DFT results

Ga2V8C3N3 (space group P-3m1)
functional: DFT (PBEsol)
heat of formation: -0.82 eV/atom

Al7Ti3 (space group C2/m)
functional: EAM (force field)
average volume per atom: 16.6 Å³ per atom

CuNiZr4 (space group I422), Nb replacing Zr, 1 in 16
functional: r²SCAN+SOC
remark: doubtful: it includes the strain energy of another functional's geometry
substitution energy E_sub: 0.37 eV

Al2Cs2P2S (space group C2/m), (110) slab, 11.2 Å film
functional: DFT-LDA
CBM depth below vacuum: 1.54 eV